Sc<sub>3</sub>AlN<sub>4</sub> in No. 166, neutral missing Al atom (v<sub>Al</sub>), 32-atom host supercell by GGA-PBEsol (remark: doubtful: the moment doesn't fit the electron count, so bands are partly filled on this k-mesh) → net spin moment of the cell 0.839 μB, largest spin moment on one atom 0.097 μB
In<sub>3</sub>GaSe<sub>4</sub> in No. 156, Sn at the Ga position (Sn<sub>Ga</sub>), 1 of 4 replaced by r²SCAN (remark: doubtful: the moment doesn't fit the electron count, so bands are partly filled on this k-mesh) → net spin moment of the cell 0.555 μB, largest spin moment on one atom 0.102 μB
HfZr2TiO8 in Pm, Bi substituting for Ti, 1 in 4 by GGA-PBE (remark: doubtful) → net spin moment of the cell 0.402 μB, largest spin moment on one atom 0.070 μB
CoNiAl<sub>2</sub> in No. 10, Cu at the Ni position (Cu<sub>Ni</sub>), Cu doping level: 12.5% by GGA-PBE (remark: doubtful) → net spin moment of the cell 5.877 μB
In<sub>4</sub>PAsSb<sub>2</sub> in No. 160, neutral missing P atom (v<sub>P</sub>), 32-atom host supercell by GGA-PBEsol (remark: doubtful) → net spin moment of the cell 0.495 μB, largest spin moment on one atom 0.038 μB
Ca<sub>3</sub>In<sub>2</sub>As<sub>4</sub> in No. 58, neutral missing Ca atom (v<sub>Ca</sub>) (10-fold site), 36-atom host supercell by GGA-PBEsol (remark: doubtful) → net spin moment of the cell 0.339 μB, largest spin moment on one atom 0.022 μB
Al<sub>4</sub>As<sub>3</sub>Sb in No. 160, C at the As position (C<sub>As</sub>) (site 2 of 3), 1 of 12 replaced by GGA-PBE (remark: doubtful: the moment doesn't fit the electron count, so bands are partly filled on this k-mesh) → net spin moment of the cell 0.560 μB, largest spin moment on one atom 0.050 μB
H<sub>2</sub>Cd<sub>2</sub>O<sub>2</sub>BrCl in No. 156, S at the Br position (S<sub>Br</sub>), S doping level: 11.1% by r²SCAN → net spin moment of the cell 1 μB, largest spin moment on one atom 0.450 μB
InAl<sub>3</sub>N<sub>4</sub> in No. 156, neutral missing Al atom (v<sub>Al</sub>) (site 2 of 3), 32-atom host supercell by GGA-PBE (remark: doubtful: the moment doesn't fit the electron count, so bands are partly filled on this k-mesh) → net spin moment of the cell 2.75 μB, largest spin moment on one atom 0.234 μB
MgSiP<sub>2</sub>O<sub>8</sub> in No. 38, neutral missing P atom (v<sub>P</sub>) (site 2 of 2), 24-atom host supercell by r²SCAN → net spin moment of the cell 3 μB, largest spin moment on one atom 0.715 μB
ScZnAlO<sub>4</sub> in No. 160, In at the Zn position (In<sub>Zn</sub>), at a (0001) biaxial strain of -3% (ordered structure's axes), site fraction 1/4 by AM05 (remark: doubtful) → net spin moment of the cell 0.118 μB, largest spin moment on one atom 0.035 μB
WMoSTe<sub>3</sub> in No. 156, Ta at the Mo position (Ta<sub>Mo</sub>), 1 of 4 replaced by r²SCAN (remark: doubtful: the moment doesn't fit the electron count, so bands are partly filled on this k-mesh) → net spin moment of the cell 0.614 μB, largest spin moment on one atom 0.121 μB
SnGeSiN<sub>4</sub> in No. 6, neutral missing Sn atom (v<sub>Sn</sub>) (site 1 of 2), 28-atom host supercell by r²SCAN → net spin moment of the cell 4 μB, largest spin moment on one atom 0.699 μB
Mo2S3Se in P3m1, Bi substituting for Se, 1 in 4 by HSE (remark: doubtful) → net spin moment of the cell 0.003 μB, largest spin moment on one atom 0.002 μB
MgZnO2 in R-3m, neutral Mg vacancy, 28-atom cell by vdW-DF-cx (remark: doubtful: the moment doesn't fit the electron count, so bands are partly filled on this k-mesh) → net spin moment of the cell 1.836 μB, largest spin moment on one atom 0.160 μB
Ge2Si3O10 in C2, In substituting for Ge, 1 in 4 by GGA-PBE → net spin moment of the cell 1 μB, largest spin moment on one atom 0.172 μB
GeSn<sub>5</sub>N<sub>8</sub> in No. 216, Sb at the Sn position (Sb<sub>Sn</sub>) (4-fold site), Sb doping level: 20% by GGA-PBEsol (remark: doubtful) → net spin moment of the cell 0.152 μB, largest spin moment on one atom 0.022 μB
wurtzite AlN in P63mc, neutral Al vacancy, 36-atom cell by GGA-PBEsol → net spin moment of the cell 3 μB, largest spin moment on one atom 0.422 μB
Al2GaNP2 in P3m1, Ge substituting for Ga, 1 in 4 by PBE+D3 (remark: doubtful) → net spin moment of the cell 0.019 μB, largest spin moment on one atom 0.002 μB
InGa<sub>3</sub>O<sub>6</sub> in No. 146, neutral missing In atom (v<sub>In</sub>), 40-atom host supercell by GGA-PBEsol → net spin moment of the cell 3 μB, largest spin moment on one atom 0.309 μB
4H-PbI2 in P63mc, Bi substituting for Pb, 1 in 8 by r2SCAN+rVV10 (remark: doubtful: the moment doesn't fit the electron count, so bands are partly filled on this k-mesh) → net spin moment of the cell 0.778 μB, largest spin moment on one atom 0.288 μB
GaSe in P-6m2, Ge substituting for Ga (site 1 of 2), 1 in 16 by r2SCAN+D3(BJ) (remark: doubtful: the moment doesn't fit the electron count, so bands are partly filled on this k-mesh) → net spin moment of the cell 0.566 μB, largest spin moment on one atom 0.077 μB
Hf3Zr3N4O6 in Cm, V substituting for Hf (site 3 of 3), 16.7% V by PBE+U → net spin moment of the cell 1 μB, largest spin moment on one atom 1.050 μB
griceite (LiF), neutral F self-interstitial (F<sub>i</sub>), 32-atom host supercell by LDA → net spin moment of the cell 1 μB, largest spin moment on one atom 0.414 μB